Task: estimate the r²SCAN with HSE06 band edges result for a PtZn/AlP(001) stack (remark: this method failed its lab check).
Answer: barrier height ΦBn 0.65 eV and barrier height ΦBp 1.61 eV

Q: What does r²SCAN+rVV10 with HSE06 band edges give for a WTe2/HfS2 heterobilayer (remark: unreliable, as it has next to no gap)?
A: The barrier height for electrons going from HfS2 to WTe2 is 1.150 eV.

Task: estimate the r²SCAN result for a ScRh3/3C-SiC(100) stack.
Answer: interfacial energy γ 1.25 J m-2

Task: estimate the r²SCAN+rVV10 result for P63mc AlN(10-10) on P-3m1 HfSe2(0001).
Answer: interface separation energy 0.45 J m-2, minimum distance across the interface d_min 2.71 Å and interfacial dipole 0.08 eV

Task: estimate the r²SCAN+rVV10 with HSE06 band edges result for Pm-3m TiIr3(100) on Cm InGa3N4(010) [wurtzite (11-20)] (remark: this method failed a lab check: a barrier's change between two metals on one substrate).
Answer: barrier height ΦBn 0.56 eV and barrier height ΦBp 1.63 eV

Task: estimate the r²SCAN+rVV10 result for Pnma PbBr2(001) on R-3 In6WO12(0001).
Answer: interface separation energy 0.50 J m-2, minimum distance across the interface d_min 2.42 Å and interfacial dipole -0.27 eV

Q: What does r²SCAN give for a NiGe/InGaP2(110) stack?
A: The interfacial energy γ is 1.01 J m-2.

Q: What does r²SCAN+rVV10 give for SiC(11−20) (4H type) with a Cu(111) overlayer (remark: this method failed its lab check)?
A: The work of interfacial separation per unit area is 2.67 J m-2, the min(W_sep, 2γ_metal) is 2.67 J m-2 and the wetting angle is 64 degrees.
As measured, Cu on SiC has a work of adhesion of 0.036 J/m² (ceramic, 1408 K, liquid metal, hot-pressed SiC, sessile drop contact angle).

Q: What does r²SCAN+rVV10 give for C2/c LuNbO4(110) on Pbam Bi2Al4O9(010)?
A: The interface separation energy is 0.78 J m-2, the minimum distance across the interface d_min is 2.24 Å and the interfacial dipole is -0.17 eV.

Task: estimate the HSE06 result for the ZnTe(110) [F-43m]/CdSnP2(110) [I-42d] interface, fit 2 (remark: not checked against measurements).
Answer: barrier height for holes going from ZnTe to CdSnP2 0.27 eV and barrier height for electrons going from CdSnP2 to ZnTe 1.11 eV

Task: estimate the HSE06 with spin–orbit coupling result for Si/Si0.78125Ge0.21875 on Si(001).
Answer: barrier height for electrons going from Si to Si0.78125Ge0.21875 0.064 eV, barrier height for holes going from Si to Si0.78125Ge0.21875 -0.231 eV, calculated Eg(Si) 1.123 eV and calculated Eg(Si0.78125Ge0.21875) 0.956 eV

Q: What does r²SCAN+rVV10 with HSE06 band edges give for antifluorite-structured Na2O(111) with an Al3Sc(111) overlayer?
A: The barrier height ΦBn is 1.84 eV.